Compound & Symmetry & Theory & Result \\
\hline
Pb1 Sr1 & Cmcm & r2SCAN meta-GGA & average Bader charge of Sr 1.33 e; average Bader charge of Pb -1.33 e \\
Tl2GeCl4F2 & C2/m & r²SCAN+rVV10 & electron effective mass 1.30 m0 \\
Co1 O7 P2 Zn1 & P-1 & r²SCAN+U & bulk modulus K 80 GPa \\
Sc6Cu2Ag & Immm & r2SCAN meta-GGA & Js 0.029 T; spin polarization P at the Fermi energy -2 % \\
C1 O5 Yb2 & Cmcm & r2SCAN meta-GGA & electron effective mass 21.00 m0 \\
As1 Pd8 Sb2 & C2/m & r2SCAN meta-GGA & ε1 at 633 nm -3.8; dielectric loss factor ε″ at 633 nm wavelength 16 \\
RbHgSnTe3 & Cmcm & r²SCAN+rVV10 & ratio of absorption cross-section to particle volume for a small sphere suspended in water at wavelengths of 400 to 700 nm 8.0 μm²/μm³; ratio of absorption cross-section to particle volume for a small sphere suspended in water at wavelengths of 700 to 1350 nm 3.7 μm²/μm³ \\
Cl6 Cu1 Os1 Tl1 & C2 & r²SCAN+rVV10 & n-type DOS effective mass 4.7 m0; Nc at room temperature 2.6e+20 cm^-3; energy difference from the first conduction band to the next with the same spin 0.11 eV; energy of the opposite-spin conduction band minimum above the CBM 1.74 eV; hole effective mass 3.3 m0; mh* (DOS) 3.7 m0 \\
Al3 Rh1 Sc1 Si2 Y2 & Amm2 & r2SCAN meta-GGA & average Bader charge of Y 1.58 e; average Bader charge of Sc 1.53 e; average Bader charge of Rh -3.54 e; average Bader charge of Al 1.23 e; average Bader charge of Si -2.42 e \\
Ag1 F1 La1 P1 & P4/nmm & r2SCAN meta-GGA & cell volume per atom 18.3 Å^3/atom \\
Hf1 Ru1 Sc4 & P4/mmm & r2SCAN meta-GGA & E_form -0.21 eV atom⁻¹ \\
Ba3 Ca1 Ge2 O6 & P-3m1 & r2SCAN meta-GGA & m* of holes parallel to the (001) plane 0.90 m0; hole effective mass along [001] 2.5 m0 \\